DFT results

At the revTPSS level, Cs2LiSb (cesium lithium antimonide) (space group Cmcm, no. 63) (remark: doubtful) shows a hole effective mass m_h* harmonically averaged over directions of 1.727 m₀.